First-principles data

Within r2SCAN ΔSCF on r2SCAN+rVV10 geometries, a surface Ru atom (bonded to 2 H and 9 Ru, and to 2 C of the adsorbate; 0.2 Å above the adsorbate-free surface's top heavy atom) beside reacted C2H2 (turned into C2H3 (with H from the slab, on Ru)) on ruthenium (0001) bearing a complete H adlayer in the fcc positions (areal coverage of 0.99 per square nanometer) (remark: other products may be lower) is found to have a Ru 3d5/2 core-level binding energy relative to EF (calibrated against one experimental peak) of 279.99 eV, a Ru 3d5/2 BE shift from the substrate signal of -0.01 eV, a Ru 3d5/2 CLS in the initial-state approximation, relative to the substrate peak of -0.03 eV and a final-state relaxation term in BE(Ru 3d5/2) − BE(substrate Ru 3d5/2) of 0.02 eV. A surface Ru atom (bonded to 6 Al and 4 Ru, and to Ga of the adsorbate; level with the adsorbate-free surface's top heavy atom) beside reacted GaCl3 (split into ClGa (on Ru) and 2 × Cl (on Al and Ru)) on clean RuAl(110) (areal coverage of 1.00 per square nanometer) was studied in r2SCAN ΔSCF on r2SCAN+rVV10 geometries (remark: its lab check passed, but had no case like this; its calibration, in a metal, may not carry over; other products may be lower), where its Ru 3d5/2 core-level binding energy relative to EF (calibrated against one experimental peak) equals 278.67 eV.